An O atom (bonded to 1 In and 2 Ga; 3.25 Å from the defect) at an O vacancy (charge 0; the missing O was bonded to 3 In; nearest metals In at 1.8 Å, In at 2.0 Å, In at 2.0 Å, Ga at 3.2 Å and In at 3.6 Å) in In-Ga-O in the amorphous phase (In:Ga at. ratio 1:1) was studied in DFT (r2SCAN) (remark: such values missed their lab check; a learned potential made the glass), where its oxygen-17 quadrupolar coupling C_Q equals 6.68 MHz and its quadrupolar asymmetry parameter ηQ equals 0.28.
Within r²SCAN+rVV10//rev-vdW-DF2, the reaction RhCl(PF3)2* → Rh(PF3)2* + Cl* on Rh(111) precovered with 6.4 CH3 per nm² (1.57 nm² cell) (remark: the same calculation in rev-vdW-DF2 missed its lab check on clean surfaces' barriers; the saddle has no imaginary mode on a rigid slab; the slab's lower magnetic state isn't used) is found to have an activation energy from the adsorbed reactant of 0.32 eV, an apparent activation energy relative to the gas-phase reactant of -2.77 eV and a difference in gas-referenced transition-state energy between the covered and clean surfaces (covered − clean) of 0.89 eV.
Within r²SCAN-D4//ωB97X-D3(BJ), the gas-phase DEA pathway of SnH3(OH) with SnH3⁻ as the ionic fragment and OH as the neutral fragment (remark: not checked against measurements) is found to have a 0 K thermochemical threshold energy of 1.85 eV.
an isolated neutral Na–Ar atom pair (zero of energy at infinitely separated atoms, lowest electronic state obtained) was studied in scalar-relativistic MP2 (remark: not checked against measurements), where its interaction potential at an internuclear distance of 2.6 Å equals 0.260 eV, its interaction potential at an internuclear distance of 2.8 Å equals 0.170 eV, its interaction potential at an internuclear distance of 3 Å equals 0.117 eV and its interaction potential at an internuclear distance of 3.25 Å equals 0.073 eV.
Within scalar-relativistic PBE0, an isolated neutral Se–Nb atom pair (zero of energy at infinitely separated atoms, lowest electronic state obtained) (remark: not checked against measurements) is found to have an interaction potential at an internuclear distance of 1.3 Å of 46.38 eV, an interaction potential at an internuclear distance of 1.4 Å of 28.76 eV, an interaction potential at an internuclear distance of 1.5 Å of 16.89 eV, an interaction potential at an internuclear distance of 1.6 Å of 8.924 eV, an interaction potential at an internuclear distance of 1.8 Å of 0.078 eV and an interaction potential at an internuclear distance of 2 Å of -3.516 eV.
A Cu_{Si} center in silicon (Si) (ground-state structure at each charge state q) was studied in DFT (r2SCAN) (remark: the spin is unsure), where its Ω_rel at q = 0 equals -3.8 Å³, its biaxial strain coefficient of the defect formation energy ((001) plane, tensile positive), lowest value over all orientations, charge state 0 equals -29 meV/%, its maximum dE_f/dε over defect orientations for biaxial tensile strain in the (001) plane, charge state 0 equals 145 meV/%, its rate of change of the formation energy with uniaxial-stress tensile strain along [110], q = 0, lowest value over orientations equals -14 meV/% and its dE_f/dε for uniaxial stress ∥ [110] (ε > 0 in tension, q = 0, max. over orientations) equals 68 meV/%.
the reaction MoO2Br2* + SiCl3* → MoO2Br* + SiBrCl3* on Si-terminated Mo3Si(110) was studied in RPBE//rev-vdW-DF2 (remark: this method puts whole depositions too far uphill; an adsorbed state has a lower form, perhaps behind a barrier), where its reaction energy relative to isolated adsorbed species, without coadsorbate interactions equals 0.77 eV.
Within ωB97X-D3(BJ), TiF4 + SiH2Cl2 → Ti(SiHCl2)F3 + HF (silylation, gas phase) is found to have a reaction entropy ΔSr (298 K, 1 bar) of 7.8 J/(mol K) and a zero-point energy correction to the reaction enthalpy of -2.9 kJ/mol.
Within PBEsol (partly with r²SCAN force constants) + T-matrix and Boltzmann transport, a Si_{P} center in zinc-blende aluminum phosphide (q = -1, defect density 1×10²⁰ cm⁻³, without phonon-carrier scattering) (remark: the same calculation in r2SCAN missed its lab check on dopants that give free carriers; the defect's scattering is probably a little low; the change in the bonds probably reaches beyond the atoms calculated) is found to have a lattice contribution to the thermal conductivity at 200 K of 121 W/m-K, a lattice contribution to the thermal conductivity at 400 K of 51.3 W/m-K and a lattice contribution to the thermal conductivity at 600 K of 32.0 W/m-K.
An I atom (in H2ISi; bonded to Si, and to Si of the surface) of reacted SiH2I2 (split into H2ISi (on Ge and Si) and I (on Si)) on Si0.5Ge0.5(100)-p(2×2) (clean, asymmetric-dimer model) (coverage 0.82 × 10¹⁴ cm⁻²) was studied in r²SCAN+rVV10 (remark: one random arrangement of the alloy; other products may be lower), where its interatomic distance between bonded I and Si atoms equals 2.56 Å, its distance from adsorbate I to the bonded surface Si atom equals 2.77 Å and its perpendicular height above the outermost heavy atom of the adsorbate-free substrate equals 1.7 Å.
Within DFT-PBEsol, Na migration by the interstitial mechanism in InGaZnO4 in P2/m (with its cations ordered, path: the lowest for long-range travel along one line, charge +1) (remark: a rival form or path lies close; not checked against measurements) is found to have a lowest eigenvalue of the saddle-point elastic dipole tensor relative to the orientation-averaged ground state (positive for lattice expansion) of -1.0 eV, a middle eigenvalue of ΔP = P_saddle − ⟨P_ground state⟩, with ⟨ ⟩ the average over orientations (positive for lattice expansion) of 5.3 eV and a highest principal value of the activation elastic dipole tensor (saddle point minus orientation-averaged ground state, positive for expansion) of 11.0 eV.
Within r²SCAN-D4//PBE0-D3(BJ), the gas-phase reaction TiF4 + SiH4 → TiHF3 + SiH3F (remark: not checked against measurements) is found to have a reaction enthalpy at 298 K of 91.7 kJ/mol.
the fragmentation of gaseous B(SH)3 into B(SH)2 and SH⁻ upon electron capture was studied in ωB97M-V//ωB97X-D3(BJ) (remark: not checked against measurements), where its 0 K thermochemical threshold energy equals 2.08 eV.
Within r²SCAN on r²SCAN+rVV10 geometries, the (10-10) 180° domain wall in wurtzite Zn0.833Cd0.167O (IDB* boundary (zigzag), random-alloy model with 216 sites, one configuration only) (remark: not checked against measurements) is found to have a wall energy of 149 mJ/m² and an average activation energy per unit wall area for moving a flat domain wall by one step of 232 mJ/m².
Within r²SCAN+rVV10, a T-phase (P42/nmc) Hf0.5Zr0.5O2 (112) film with 8 layers of metal ions and vacuum on both sides (hkl relative to a 3.6 Å × 3.6 Å × 5.2 Å cell, alternating Hf and Zr cation planes, each surface covered with 1 H2O per 37 Å² cell) (remark: not checked against measurements; it may have no barrier to the lower form; sensitive to the arrangement of H; only metastable) is found to have a magnitude of the vacuum-level step across the film of 0.22 eV.
An O atom (bonded to 1 In and 3 Zn; 3.73 Å from the defect) at an O vacancy holding one H (charge +1; as H on metal; the missing O was bonded to 1 In, 1 Ga and 2 Zn; nearest metals Ga at 1.9 Å, Zn at 2.0 Å, Zn at 2.4 Å, In at 2.8 Å and Zn at 3.6 Å) in a-InGaZnO (In:Ga:Zn = 1:3:6) was studied in HSE06 on r²SCAN geometries (remark: such values missed their lab check; a learned potential made the glass), where its oxygen-17 quadrupolar coupling C_Q equals -2.65 MHz.
Within hybrid DFT (HSE06), a Zn_{i} center in arsenic selenide (As2Se3) in C2/m (remark: a lower state may be missing; this method missed its lab check) is found to have a (2+/0) level relative to the valence band maximum of 0.47 eV and a (2+/0) level's depth below the conduction band minimum of 0.55 eV.
the reaction Ni(EtCp)2* + H* → Ni(EtCp)* + EtCpH* on Ni-terminated δ-Ni2Si(100) (axes b < a < c) (EtCpH: 1-ethylcyclopentadiene) was studied in r²SCAN+rVV10//rev-vdW-DF2 (remark: this method puts whole depositions too far uphill), where its reaction energy relative to isolated adsorbed species, without coadsorbate interactions equals -2.98 eV.
Within DFT (LDA), zinc-doped Hf0.5Zr0.5O2 in the polar Pca2_1 phase, Zn on 3.12% of cation sites with compensating V_O on 1.56% of O sites (single-domain (111) epitaxial film at 0% in-plane biaxial strain, single Zr16Hf15ZnO63 SQS, 1 ∥ long axis, 3 ∥ polarization defined relative to the fluorite phase) (remark: not checked against measurements) is found to have an effective piezoelectric coefficient d33,f of a clamped film along the film normal of -1.51 pm/V.
The initial uptake of tricarbonyl(trimethylenemethane)ruthenium after the inhibitor butanethiol (100 Pa; a layer with a one-molecule gap in each cell wherever it stays) on disordered RuO2 layer on Ru(0001), with 3.8 OH per nm² (a model of ruthenium's native oxide) versus amorphous SiO2 with 4.1 OH per nm² (p_precursor = 10 Pa) was studied in transition-state theory on optB88-vdW//r²SCAN+rVV10 (no better than guessing on published processes) (remark: r2SCAN+rVV10 missed its lab check on sticking probabilities; first steps on ideal surfaces, not a film's selectivity; one patch of a glass that a learned potential made; the reference surface relaxed to a lower form; the slab has a lower form; this approach missed its lab check on selectivity; uptake on oxidised Ru is rough), where its log₁₀(r(oxidised Ru)/r(SiO2)), T = 150 °C equals -15.3.
Within harmonic transition-state theory on rev-vdW-DF2, the surface reaction SiHF3_ads → SiF3_ads + H_ads on single-crystal Ir(211) (remark: this method missed its lab check on barriers; it probably has a faster way to split; DFT didn't follow the whole path) is found to have a log₁₀ of the forward rate constant kf (s⁻¹) at 200 °C of 5.0, a log₁₀ of the forward rate constant kf (s⁻¹) at 300 °C of 6.2, a log₁₀ of the forward rate constant kf (s⁻¹) at 400 °C of 7.0, a common logarithm of the rate constant of the back reaction in s⁻¹ per site, at 300 °C and unit coverages of -9.2 and a log10 of the probability of reaction per surface impingement from the gas at 300 °C of -6.9.
Mo(CO)6 adsorbed on a full inhibitor layer of trichloro(propyl)silane (bound by Si(nPr)Cl3 → SiC3H7* + 3 Cl*; 1.3 per nm²), less one molecule per cell, on W(110) (clean surface) (1.48 nm² periodic slab, gas held at 10 Pa) was studied in transition-state theory on rev-vdW-DF2//r²SCAN+rVV10 (remark: not checked against measurements; the adsorbed molecule has taken so much charge that it has all but reacted; with estimated vibrations), where its log10 of the equilibrium site occupancy (fraction of sites) by the intact molecule at 250 °C, neglecting reactions equals 0.0.
A vacancy of N next to interstitial H in h-BN in P63/mmc (at the measured lattice, charge -1, spin 1/2, about Cs symmetry, nucleus: B with 3 N at 1.42 to 1.46 Å, 2.62 Å from the atom with the most spin, mean of 2 alike) was studied in hybrid DFT (HSE06) (remark: in a test radical the isotropic part was over 25% off the all-electron value), where its isotropic hyperfine parameter a for ¹¹B equals 1.50 MHz and its axial part b of the boron-11 hyperfine tensor (where A∥ = a + 2b) equals 1.13 MHz.
the aqueous cleavage of the Ge-Ge bond of Ge(GeH3)F2-GeH3 (a cluster model of germanium) by water (3 further explicit waters, in pure water, direct path with no adduct) was studied in PBE0-D3(BJ)/SMD//B3LYP-D4 (remark: this method missed its lab check), where its G(reactant complex) − G(separated reactants) at 25 °C equals 21.4 kJ/mol, its Gibbs energy change ΔG at 25 °C on going from the separate reactants to the first transition state (in which Ge–O forms, Ge–Ge breaks and H is transferred) equals 140.4 kJ/mol, its Gibbs free energy of the intermediate (bond cleaved, new group on the central atom) relative to the separated reactants at 25 °C equals 129.0 kJ/mol and its G(product complex) − G(separated reactants) at 25 °C equals 16.1 kJ/mol.
the solution-phase reaction H2O + GeH3(GeH3) → H2 + GeH2(OH)(GeH3) (solvent: water) (1 mol dm⁻³ in pure water, undissociated forms, no explicit solvent) was studied in DLPNO-CCSD(T)/CBS//B3LYP-D4 plus ωB97M-V/SMD solvation (remark: checked against only a few measurements), where its ΔrG(25 °C) equals 7.4 kJ/mol.
Within r²SCAN+rVV10 with HSE06 band edges, P on S's site in wurtzite CdS in P63mc (in the growth that favours it most, with chemical potentials relative to the elements of -0.24 eV for P and -1.53 eV for S) (remark: not checked against measurements) is found to have an E_form at the VBM (q = +3) of 0.38 eV, an E_form at the VBM (q = +2) of 0.80 eV, an E_form at the VBM (q = +1) of 1.09 eV, an E_form at the VBM (q = -1) of 2.27 eV and a ΔHf (EF = E_VBM + Eg/2) of 1.16 eV.
Within r²SCAN with HSE06 band edges, a Mg_{Ga} center in GaAl7N8 (gallium aluminum nitride) in Cm (alloy with ordered site occupancies, growth conditions best suited to forming the defect, μ_Mg − μ_Mg(elemental) = -0.85 eV, μ_Ga − μ_Ga(elemental) = -0.27 eV) (remark: not checked against measurements) is found to have an E_form at the VBM (q = -1) of 3.18 eV and a ΔHf (EF = E_VBM + Eg/2) of 0.56 eV.
the oxidative attack of HOCl on the Ge–Si bond of the GeH2(SiH3)–SiH3 cluster model of SiGe in water (3 extra explicit waters, c(etchant) = 1 mol/L, oxidation in one step) was studied in ωB97M-V/C-PCM//B3LYP-D4 (remark: this method missed its lab check), where its G(reactant complex) − G(separated reactants) at 25 °C equals 36.2 kJ/mol, its Gibbs energy of the transition state relative to the separated reactants (Ge-O forms, Si-O forms, Ge-Si breaks, O-Cl breaks and H transfer, 25 °C) equals 118.7 kJ/mol and its G(product complex) − G(separated reactants) at 25 °C equals -324.8 kJ/mol.
Within LAK on r²SCAN geometries, an O atom (neighbours Ga at 1.87 Å (which has 3 O), Ga at 1.87 Å (4 O), Ga at 1.96 Å (4 O); 3.08 Å from the defect) at an O vacancy (charge +1; the missing O was bonded to 2 In and 2 Ga; nearest metals Ga at 1.8 Å, Ga at 2.1 Å, In at 2.2 Å, In at 2.5 Å and Zn at 3.3 Å) in amorphous In-Ga-Zn oxide (In:Ga:Zn = 2:3:1) (remark: not checked against measurements; a learned potential made the glass; this form is never the stable one in HSE06) is found to have an A_iso(¹⁷O) of -58.1 MHz, a ¹⁷O hyperfine tensor eigenvalue closest to zero of -50.6 MHz, an intermediate-magnitude principal value of the ¹⁷O hyperfine tensor of -50.7 MHz and a ¹⁷O hyperfine principal value (largest in magnitude) of -72.9 MHz.
Within DFT (r2SCAN), diamond (space group Fd-3m) doped with 0.781 at.% substitutional nitrogen on carbon sites (1.4×10²¹ atoms/cm³) (periodic impurity array (q = 0), undoped r2SCAN latt. params., site sym. 3m, w/o SOC) (remark: not checked against measurements) is found to have a doping-induced shift ΔE of the lowest sublevel of the split CB edge for minority-spin electrons of -0.270 eV, a weight of the conduction band minimum (CBM) state in its lowest split level, minority spin of 34 %, a minority-spin CB edge shift (doped − undoped), second-lowest split level of -0.044 eV, a spectral weight of the next-to-lowest minority-spin level formed by the splitting of the bottom of the conduction band of 48 %, a shift on doping of the third-lowest level into which the conduction band edge splits (minority spin) of 0.443 eV and a spectral weight of the third-lowest level into which the conduction band edge splits (minority spin) of 15 %.
Co at the symmetric (11-21)[1-100] tilt GB in Ru (hcp) (replacing Ru, 4.77 solute atoms per nm²) was studied in DFT (r2SCAN) (remark: the functionals differ on the solute's moment), where its μ(Co solute) equals 1.80 μ_B.
Within r²SCAN + a Boltzmann size-effect model, Pt5AgSi (platinum silver silicide) in P4/mmm ((111) single crystal, transport along [1-10], fully diffuse surface scattering (p = 0)) (remark: not checked against measurements; its bulk resistivity comes from a calculation that missed its lab check) is found to have a 295 K resistivity of a 5 nm-thick film of 19.5 micro-ohm cm, a 295 K resistivity of a 10 nm-thick film of 16.1 micro-ohm cm and a 295 K resistivity of a 20 nm-thick film of 14.2 micro-ohm cm.